First-principles data

formula  space group  case  functional  remark  result
rock-salt AgF  -  uniaxial ε_[001] = +2.4%, ε⊥ = 0  optB88-vdW  doubtful  density of states within about 0.2 eV of the Fermi level 0.127 states/eV per atom
body-centered cubic Nb  -  -  rSCAN  -  density of states within about 0.2 eV of the Fermi level 1.474 states/eV per atom; mean Fermi velocity 5.773 10⁵ m/s
cubic TaN  -  -  r2SCAN  -  density of states within about 0.2 eV of the Fermi level 0.362 states/eV per atom; mean Fermi velocity 10.53 10⁵ m/s
SrZrPd4Ga4  P4mm  -  r2SCAN+rVV10  -  density of states within about 0.2 eV of the Fermi level 0.510 states/eV per atom
MoReTe4  P-6m2, hexagonal  -  rVV10  -  density of states within about 0.2 eV of the Fermi level 0.656 states/eV per atom
In2GaTe2Se  Immm, orthorhombic  +3% uniaxial deformation along [010]  PBEsol+D3(BJ)  -  density of states within about 0.2 eV of the Fermi level 0.361 states/eV per atom
C40 TaSi2  P6_222, hexagonal  -  r2SCAN+SOC  -  density of states within about 0.2 eV of the Fermi level 0.329 states/eV per atom
Co2NiIn  I4/mmm, tetragonal  (001)-plane biaxial strain: +2.4%  PBE  -  density of states within about 0.2 eV of the Fermi level 1.320 states/eV per atom; mean Fermi velocity 2.188 10⁵ m/s; spin polarisation near the Fermi level -73.53 %; largest spin moment on one atom 1.379 μB; energy relative to the unstrained cell 7.038 meV/atom; mean in-plane stress, positive in tension 3.315 GPa
VMnNiSi  F-43m, cubic  pressurized to 16 GPa  LDA (VWN)  -  density of states within about 0.2 eV of the Fermi level 1.365 states/eV per atom; mean Fermi velocity 1.990 10⁵ m/s; largest spin moment on one atom 0.000 μB
MoCoGe  P-62m, hexagonal  -  PBE  -  density of states within about 0.2 eV of the Fermi level 0.921 states/eV per atom; spin polarisation near the Fermi level -19.09 %; largest spin moment on one atom 0.839 μB
Cr2PI  Pmn2_1, orthorhombic  -  SCAN  -  density of states within about 0.2 eV of the Fermi level 0.549 states/eV per atom; largest spin moment on one atom 3.528 μB
SnGe  Imm2  -0.5% biaxial strain in the (001) plane  PBE+rVV10L  -  density of states within about 0.2 eV of the Fermi level 0.059 states/eV per atom
HfSi3C2Ge2  P3m1, trigonal  -  LDA  doubtful  density of states within about 0.2 eV of the Fermi level 0.128 states/eV per atom
Ti2Ag  I4/mmm  -  LDA  doubtful: the average over energy may be far from the value at the Fermi level itself, and can even change the other way  density of states within about 0.2 eV of the Fermi level 0.782 states/eV per atom
RhPt  R-3m, rhombohedral  -  SCAN  -  density of states within about 0.2 eV of the Fermi level 1.532 states/eV per atom; mean Fermi velocity 4.713 10⁵ m/s
HfNbO4  P-4m2, tetragonal  -3.6% uniaxial deformation along [110]  LDA  -  density of states within about 0.2 eV of the Fermi level 0.634 states/eV per atom
Sr2BiTaO6  P4/mmm, tetragonal  pressurized to 6 GPa  PBE  -  density of states within about 0.2 eV of the Fermi level 0.104 states/eV per atom
Ge4Sn  I-4m2, tetragonal  -  MS2  -  density of states within about 0.2 eV of the Fermi level 0.025 states/eV per atom
PtPdSi  F-43m  -1.5% uniaxial strain along [001]  rev-vdW-DF2  -  density of states within about 0.2 eV of the Fermi level 0.434 states/eV per atom; mean Fermi velocity 6.737 10⁵ m/s; energy relative to the unstrained cell -0.655 meV/atom; uniaxial stress, positive in tension -0.314 GPa
CoPtNi  Imm2  +2% biaxial strain in the (001) plane  LDA  -  density of states within about 0.2 eV of the Fermi level 1.070 states/eV per atom; mean Fermi velocity 2.960 10⁵ m/s; spin polarisation near the Fermi level -64.39 %; largest spin moment on one atom 1.821 μB
TaNbCo6  P4/mmm, tetragonal  -  WC  -  density of states within about 0.2 eV of the Fermi level 0.943 states/eV per atom
Mg2Sb  I4/mmm, tetragonal  -  PBEsol  -  density of states within about 0.2 eV of the Fermi level 0.284 states/eV per atom; shear modulus (Hill average) 15.51 GPa; Young's modulus (Hill average) 42.11 GPa; elastic constant C11 82.48 GPa; elastic constant C12 26.19 GPa; elastic constant C13 36.74 GPa
Ca3In  Fm-3m, cubic  (001)-plane biaxial strain: -1%  PBEsol  -  density of states within about 0.2 eV of the Fermi level 0.704 states/eV per atom; mean Fermi velocity 3.953 10⁵ m/s; energy relative to the unstrained cell 0.625 meV/atom; mean in-plane stress, positive in tension -0.285 GPa
hexagonal close-packed Mo  -  -  PBE  -  density of states within about 0.2 eV of the Fermi level 1.342 states/eV per atom; mean Fermi velocity 4.959 10⁵ m/s; energy relative to the bcc structure 427.6 meV/atom
epsilon-TiH2  I4/mmm, tetragonal  (001)-plane biaxial strain: -0.8%  rSCAN  -  density of states within about 0.2 eV of the Fermi level 0.398 states/eV per atom; mean Fermi velocity 2.421 10⁵ m/s
ZrTaWSi6  P2  -  RPBE  -  density of states within about 0.2 eV of the Fermi level 0.305 states/eV per atom
YNb3C3  P-6m2, hexagonal  (0001)-plane biaxial strain: -1.5%  WC  -  density of states within about 0.2 eV of the Fermi level 0.612 states/eV per atom
Ir4CdAlB4  C2/m, monoclinic  -  PBE  -  density of states within about 0.2 eV of the Fermi level 0.239 states/eV per atom
Ag2InSn  P3m1, trigonal  (0001)-plane biaxial strain: -0.8%  PBEsol  doubtful  density of states within about 0.2 eV of the Fermi level 0.371 states/eV per atom; energy relative to the unstrained cell 1.057 meV/atom
RuNiCu2Al4  Pmmm, orthorhombic  -  LDA (VWN)  -  density of states within about 0.2 eV of the Fermi level 0.353 states/eV per atom
Pt2NiIn  C2/m, monoclinic  -  PBE  -  density of states within about 0.2 eV of the Fermi level 0.723 states/eV per atom; mean Fermi velocity 4.093 10⁵ m/s
CoPtSi2  Pmc2_1, orthorhombic  -  vdW-DF-cx  -  density of states within about 0.2 eV of the Fermi level 0.226 states/eV per atom